First-principles data

At the r2SCAN+U level, LaCe2UO8 (Pmmm) shows an average La Bader charge of 2.16 e, an average Ce Bader charge of 2.42 e, an average U Bader charge of 2.87 e and an average O Bader charge of -1.23 e.
At the DFT (r2SCAN) level, Au2AlBi (R-3m) shows an average Au Bader charge of -1.23 e, an average Al Bader charge of 1.86 e and an average Bi Bader charge of 0.59 e.
According to DFT (r2SCAN), Ba3ZnON2 (P4/mmm) has an average Ba Bader charge of 1.41 e, an average Zn Bader charge of 0.52 e, an average O Bader charge of -1.46 e and an average N Bader charge of -1.65 e.
According to r2SCAN+rVV10, ULaO2I2 (P4mm) has an average La Bader charge of 2.04 e, an average U Bader charge of 2.07 e, an average O Bader charge of -1.36 e and an average I Bader charge of -0.70 e.
According to DFT (r2SCAN), Ga2Ru2YB (P4/mmm) has an average Y Bader charge of 1.78 e, an average Ru Bader charge of -0.56 e, an average Ga Bader charge of -0.11 e and an average B Bader charge of -0.42 e.
At the DFT (r2SCAN) level, Ti2Mn2Ir2ZnAl (P-4m2) shows an average Ti Bader charge of 1.38 e, an average Mn Bader charge of 0.27 e, an average Ir Bader charge of -2.54 e, an average Zn Bader charge of 0.05 e and an average Al Bader charge of 1.71 e.
According to r2SCAN+rVV10, Sn2Ba3Sb4 (C2/c) has an average Ba Bader charge of 1.34 e, an average Sn Bader charge of 0.28 e and an average Sb Bader charge of -1.14 e.
According to DFT (r2SCAN), SrPd3P2 (C2/m) has an average Sr Bader charge of 1.40 e, an average Pd Bader charge of -0.18 e and an average P Bader charge of -0.44 e.
At the r2SCAN+U level, PuAg4F10 (I4/m) shows an average Ag Bader charge of 1.08 e, an average Pu Bader charge of 2.79 e and an average F Bader charge of -0.71 e.
At the r2SCAN+rVV10 level, C7H4BrN (P21/c) shows an average C Bader charge of 0.13 e, an average H Bader charge of 0.10 e, an average N Bader charge of -1.27 e and an average Br Bader charge of -0.05 e.
At the DFT (r2SCAN) level, GaAuAg2Y4 (R-3m) shows an average Y Bader charge of 1.62 e, an average Ag Bader charge of -1.41 e, an average Au Bader charge of -2.05 e and an average Ga Bader charge of -1.61 e.
At the DFT (r2SCAN) level, SnMnZr (P63/mmc) shows an average Zr Bader charge of 1.08 e, an average Mn Bader charge of 0.04 e and an average Sn Bader charge of -1.12 e.
According to r2SCAN+rVV10, SrCs2Br2Cl2 (I4/mmm) has an average Cs Bader charge of 0.87 e, an average Sr Bader charge of 1.59 e, an average Br Bader charge of -0.83 e and an average Cl Bader charge of -0.83 e.
At the r2SCAN+rVV10 level, Bi3AlCa3 (Cmce) shows an average Ca Bader charge of 1.41 e, an average Al Bader charge of 1.32 e and an average Bi Bader charge of -1.85 e.
At the r2SCAN+rVV10 level, MnSb2S4 (C2/m) shows an average Mn Bader charge of 1.28 e, an average Sb Bader charge of 1.27 e and an average S Bader charge of -0.96 e.
At the r2SCAN+rVV10 level, Ba3Al2Bi4 (C2/c) shows an average Ba Bader charge of 1.30 e, an average Al Bader charge of 1.38 e and an average Bi Bader charge of -1.67 e.